Computed values

formula  system  method  remark  result
α-cristobalite SiO2(101) with 4.9 Cl per nm²  etch step (*O)3SiCl + HF(g) + H2O(g) → (*O)2SiClF + *OH + H2O(g) (HF breaking the Si-O back bond, with H2O as the proton's relay), 1.63 nm² cell  r2SCAN+rVV10  -  r(Si–F) (newly formed bond, product) 1.59 Å; r(O–H) (newly formed bond, product) 0.96 Å
Si$_{0.5}$Ge$_{0.5}$(100) with coadsorbed OH (on every dimer Si) and H (on every dimer Ge) in an alternating-side pattern along the row  etch step (*Ge)2(*GeH)Si(OH) + HF(g) → (*Ge)2SiF(OH) + *GeH2 (HF breaking the Si-Ge dimer bond), 1.22 nm² slab cell, reaction at the Si with starting bonds of 1.66 Å to O and 2.39, 2.39 and 2.46 Å to Ge, of which the 2.46 Å one is cleaved  r2SCAN+rVV10  one random arrangement of the alloy  r(Si–F) (newly formed bond, product) 1.61 Å; r(Ge–H) (newly formed bond, product) 1.53 Å